First-principles data

rSCAN run on SnAu2Sb in No. 123 finished: formation enthalpy = 0.0 eV per atom
r²SCAN+SOC run on zirconium tin carbide MAX phase in No. 194 finished: calculated bandgap = 0.0 eV
LDA (VWN) run on Sn2PbMgSe4 in No. 10 finished: calculated bandgap = 0.0 eV
rev-vdW-DF2 run on InAlS2 in Pnma finished: calculated bandgap = 0.9 eV